Calculated properties

- hexagonal Ca1 Ge1 Zn1 (space group P6_3/mmc): optB88-vdW density of states within about 0.2 eV of the Fermi energy 0.181 states/eV per atom
- rhombohedral F6 Sn1 Sr1 (space group R-3): PET-MAD-S 1.6 (machine-learned potential) (remark: doubtful: it relaxed to a cell whose proportions differ from the given one's by over 8%) polycrystalline shear modulus in the Voigt-Reuss-Hill approximation 7.66 GPa, isotropic Young's modulus in the Voigt–Reuss–Hill (VRH) scheme 16.30 GPa, C11 17.10 GPa, C12 -7.56 GPa, C13 8.05 GPa, C33 24.97 GPa
- tetragonal Cd2 La5 Sn1 (space group I4/mcm), -1.2% biaxial strain in the (001) plane: DFT-HSE06 average volume per atom 33 Å^3/atom
- monoclinic Mg1 Sc2 Se2 Te2 (space group C2), on the lattice of MgAl2Se2Te2: DFT-r2SCAN me* 1.42 mₑ
- rhombohedral Au1 Ba1 Ga1 Pd1 (space group R3m): DFT-PBEsol calculated electronic band gap 0.0 eV
- tetragonal O4 Pb2 V1 (space group I4/mmm), on the lattice of Ba2VO4: DFT-PBEsol net magnetic moment μ 0.1 μ_B/atom
- Co3Al4 (space group I4/mmm): r2SCAN+SOC net magnetic moment μ 0.5 μ_B/atom
- trigonal S7 Ta1 Te1 W3 (space group P3m1): SCAN+rVV10 average volume per atom 19 Å^3/atom
- orthorhombic C1 Lu3 P1 (space group Cmcm): PET-OMAD-S (machine-learned potential) (remark: without LO-TO splitting) highest optical phonon frequency at Γ 466 1/cm
- rhombohedral Al2 S6 Ta3 (space group R32): PET-MAD-S 1.6 (machine-learned potential) polycrystalline shear modulus in the Voigt-Reuss-Hill approximation 47.55 GPa, isotropic Young's modulus in the Voigt–Reuss–Hill (VRH) scheme 115.5 GPa, C11 177.1 GPa, C12 45.26 GPa, C13 17.91 GPa, C33 112.8 GPa
- orthorhombic P1 Ru1 (space group Immm): DFT-r2SCAN crystallographic density Dx 8.045 g/cm^3, average nearest-neighbor distance ⟨dNN⟩ 2.377 angstrom, lattice parameter a 3.216 angstrom, b-axis length 5.051 angstrom, length of lattice vector c 6.712 angstrom, mean distance between the P site and its first-shell neighbors 2.377 angstrom [experiment: P1 Ru1 (Pnma): density 8.194 g/cm³ (x-ray)]
- hexagonal Cs1 I3 Ti1 (space group P6_3/mmc), +1% biaxial strain in the (10-10) plane: PBEsol+DMFT largest long-lived d-shell local moment in the paramagnetic state 1.818 μ_B, largest unscreened (instantaneous) d-shell local moment 2.068 μ_B